Computed values

Formula & Symmetry & Functional & Result \\
\hline
SrCuZn2Ga & Imm2 & DFT-r2SCAN & mean Sr Bader volume 18.8 Å³; mean Cu Bader volume 19.1 Å³; mean Zn Bader volume 19.3 Å³; mean Ga Bader volume 20.5 Å³ \\
MnCoB2 & Amm2 & DFT-r2SCAN & mean Mn Bader volume 8.6 Å³; mean Co Bader volume 9.3 Å³; mean B Bader volume 7.5 Å³ \\
SrCaPdZn & R3m & r2SCAN+rVV10 & mean Sr Bader volume 30.2 Å³; mean Ca Bader volume 31.3 Å³; mean Pd Bader volume 35.5 Å³; mean Zn Bader volume 24.7 Å³ \\
KCoAu3(CN)6 & P312 & DFT-r2SCAN & mean K Bader volume 20.7 Å³; mean Co Bader volume 9.0 Å³; mean Au Bader volume 26.5 Å³; mean C Bader volume 11.8 Å³; mean N Bader volume 19.4 Å³ \\